DFT results

Task: estimate the r2SCAN+SOC result for corundum-type indium sulfide (remark: The undoped crystal's own electrons and holes change the coefficient by 10 μV/K or more up to 10¹⁸ per cm³ at 900 K, and the second set's often at heavier doping and lower temperature too. Those values hang on the gap, and on giving electrons and holes the same relaxation time. r2SCAN usually makes a gap too narrow. HSE06 gives these bands a gap of 1.40 eV).
Answer: intrinsic σ/τ at 600 K 0.00053 ×10¹⁸ per Ω m s and intrinsic σ/τ at 900 K 0.026 ×10¹⁸ per Ω m s

Task: estimate the r2SCAN+SOC result for BiCuW2O8 in #2 (remark: The undoped crystal's own electrons and holes change the coefficient by 10 μV/K or more up to 10¹⁸ per cm³ at 600 K and up to 10¹⁹ at 900 K, and the second set's often at heavier doping and lower temperature too. Those values, of which some even have their sign reversed, hang on the gap, and on giving electrons and holes the same relaxation time. r2SCAN usually makes a gap too narrow. HSE06 gives these bands a gap of 1.81 eV; The holes are so heavy that they may hop rather than move in bands, which the calculation assumes).
Answer: intrinsic σ/τ at 600 K 0.0018 ×10¹⁸ per Ω m s and intrinsic σ/τ at 900 K 0.053 ×10¹⁸ per Ω m s

Q: What does r2SCAN+SOC give for Ta2NiS5 in Cmcm (remark: The undoped crystal's own electrons and holes change the coefficient by 10 μV/K or more up to 10²⁰ per cm³ at 300 K, up to 10²⁰ at 600 K and up to 10²¹ at 900 K, and the second set's often at heavier doping and lower temperature too. Those values, of which some even have their sign reversed, hang on the gap, and on giving electrons and holes the same relaxation time. r2SCAN usually makes a gap too narrow. HSE06 gives these bands a gap of 0.46 eV)?
A: The conductivity-to-relaxation-time ratio (undoped, a direction, 300 K) is 14 ×10¹⁸ per Ω m s, the conductivity-to-relaxation-time ratio (undoped, a direction, 600 K) is 29 ×10¹⁸ per Ω m s, the conductivity-to-relaxation-time ratio (undoped, a direction, 900 K) is 41 ×10¹⁸ per Ω m s, the intrinsic σ/τ along b at 300 K is 0.16 ×10¹⁸ per Ω m s, the intrinsic σ/τ along b at 600 K is 0.29 ×10¹⁸ per Ω m s and the intrinsic σ/τ along b at 900 K is 0.44 ×10¹⁸ per Ω m s.

Task: estimate the r2SCAN+SOC result for 2H-WSe2 in P63/mmc (remark: The undoped crystal's own electrons and holes change the coefficient by 10 μV/K or more up to 10¹⁸ per cm³ at 900 K, and the second set's often at heavier doping and lower temperature too. Those values hang on the gap, and on giving electrons and holes the same relaxation time. r2SCAN usually makes a gap too narrow. HSE06 gives these bands a gap of 1.40 eV).
Answer: conductivity-to-relaxation-time ratio (undoped, a direction, 600 K) 0.00031 ×10¹⁸ per Ω m s, conductivity-to-relaxation-time ratio (undoped, a direction, 900 K) 0.020 ×10¹⁸ per Ω m s, relaxation-time-normalized electrical conductivity of the undoped crystal parallel to the c axis at 600 K 0.00025 ×10¹⁸ per Ω m s and relaxation-time-normalized electrical conductivity of the undoped crystal parallel to the c axis at 900 K 0.014 ×10¹⁸ per Ω m s